Calculated properties

r2SCAN predicts that Ti3AsSe3(0001) in P6_3/m (7.0 Å film) has an electron affinity χ of 4.49 eV.